{"compound": "the reaction Rh(CH2CHCH2)(CO)2* → Rh(CO)2* + CH2CHCH2* on Si-terminated MnP-type RhSi(011) (axes b < a < c) precovered with 7.6 Cl per nm²", "system": "1.58 nm² cell", "method": "harmonic transition-state theory on RPBE//rev-vdW-DF2", "remark": "the layer rearranges into a higher form than its reference, and a lower one may exist; the barrier may be too high, as the path starts above the reactants' lowest state; may be too fast, as any rise to the separated fragments isn't counted; the reactant is unbound in this method, so this means little", "log10 of the forward rate constant in s⁻¹ at 200 °C": 10.1, "log10 of the forward rate constant in s⁻¹ at 300 °C": 10.8, "log10 of the forward rate constant in s⁻¹ at 400 °C": 11.3}
{"compound": "Bi-for-W substitution in amorphous WSi₂", "system": "site-averaged", "method": "DFT-r2SCAN", "remark": "not checked against measurements; a learned potential made the glass; some hops don't start from their lowest state; other atoms move most in some hops; some hops end in hardly any well; sites were chosen for an easy hop of the host's atom", "vacancy-mediated migration barrier into an adjacent W vacancy [eV]": 0.74}
{"compound": "β-gallia", "system": "carbon–sulfur defect pair (C_O–S_O), charge +1, spin 1/2, on the O site with 3 Ga at a mean 1.91 Å and the O site with 3 Ga at a mean 1.91 Å, about C1 symmetry, nucleus: Ga with 5 O at 1.92 to 2.03 Å, 4.29 Å from the atom with the most spin", "method": "DFT-HSE06", "remark": "this charge is never the stable one", "e²qQ/h for ⁶⁹Ga [MHz]": 25.6, "quadrupole asymmetry parameter": 0.33, "spin-up minus spin-down electron count in the atom's Voronoi cell [electrons]": 0.014, "l = 0 projected spin population in the atom's PAW sphere [electrons]": 0.001, "atomic p spin population ρ_p (PAW sphere) [electrons]": 0.003, "N_d↑ − N_d↓ in the atom's PAW sphere [electrons]": 0.002}
{"compound": "Ga-Zn-O in the amorphous phase (Ga:Zn at. ratio 2:1)", "system": "Zn atom (bonded to 4 O and 1 H; to 4 O without the defect; 2.10 Å from the defect) at interstitial H (charge -1; as H on metal; nearest metals Ga at 1.6 Å, Zn at 2.1 Å, Zn at 2.8 Å, Ga at 2.9 Å and Zn at 3.5 Å)", "method": "DFT-r2SCAN", "remark": "such values missed their lab check; a learned potential made the glass; usually not the lowest form at this charge; includes a lasting rearrangement of the glass", "zinc-67 quadrupolar coupling C_Q [MHz]": 38.7, "η (EFG)": 0.46}